{"formula": "tetragonal magnesium cadmium telluride (MgCdTe₂)", "sg": "P-4m2", "case": "light: lamp, lifetime: 1, gap: G0W0, bands: semilocal", "xc": "AMSET (on r2SCAN's bands)", "electron mobility (μe) of the cell's absorber [cm²/(V s)]": 250.2, "hole mobility μp in the solar cell [cm²/(V s)]": 25.2}
{"formula": "cubic dipotassium sodium hexafluoroaluminate (K₂NaAlF₆)", "sg": "Fm-3m", "xc": "r2SCAN", "calculated density [g/cm³]": 3.04, "ΔE vs. competing phases [meV/atom]": -47, "atomization energy per atom [eV/atom]": 4.64, "experimental value": "density 2.99 g/cm³ (elpasolite, measured specific gravity)"}
{"formula": "monoclinic Ni(NH₃)₂C₂O₄", "sg": "C2/c", "xc": "derived from the RPA on the spins' coupling (on r2SCAN+U's orbitals)", "RPA stabilization energy of the lowest antiferro- or ferrimagnetic order over FM [meV per magnetic atom]": 7.1}
{"formula": "tetragonal intermetallic Sm₂CoGa₈(112) slab", "sg": "P4/mmm", "case": "nonmagnetic calculation", "xc": "r2SCAN", "surface energy γ [J/m2]": 1.04}
{"formula": "triclinic titanium vanadium oxide (Ti₂V₄O₉)", "sg": "P-1", "xc": "r2SCAN+U", "maximum local magnetic moment [Bohr magnetons]": 1.84, "saturation magnetic polarisation Js [T]": 0.00, "E(lowest non-FM order) − E(FM) [meV per magnetic atom]": -47}
{"formula": "Ti2Ni", "sg": "Fd-3m", "case": "double counting: fixed, bands: pbesol, kelvin: 600", "xc": "PBEsol+DMFT at 600 K with a fixed double counting", "magnetic-ion contribution to the states at the poorer edge of the DMFT gap (0 if there is no gap or a wide band sets it) [%]": 0.00}
{"formula": "tetragonal rhodium zinc arsenide (Rh₄Zn₃As)", "sg": "P4/mmm", "xc": "PBEsol", "net spin moment [μB/atom]": 0.00}
{"formula": "AgCd2AlTe4", "sg": "I-42m", "xc": "AFQMC on cohesion (against r2SCAN+rVV10)", "change in cohesive energy on going from DFT to auxiliary-field QMC [eV/atom]": -0.14}